Computed values

| formula | case | method | remark | shortest hydrogen–oxygen distance, from the molecule to the surface [Å] | q_Bader of the adsorbed molecule [e] |
|---|---|---|---|---|---|
| amorphous MoO3 slab with a surface OH density of 4.1 per nm², modeling the native oxide on molybdenum | bis(cyclopentadienyl)ruthenium adsorbed, surface cell area 1.46 nm² | r2SCAN+rVV10 | a structure isn't fully relaxed; an electron probably moves on adsorption; one patch of a glass that a learned potential made; the adsorbed molecule is an ion | 2.21 | 0.93 |
| O-MoOF3*-bearing amorphous Ta2O5 surface with 4.7 OH per nm², made by O-H* + MoOF4 → O-MoOF3* + HF | H2 adsorbed, surface cell area 1.27 nm² | r2SCAN+rVV10 | one patch of a glass that a learned potential made; the precursor's own reaction is doubtful; the slab has a lower form | 2.80 | 0.00 |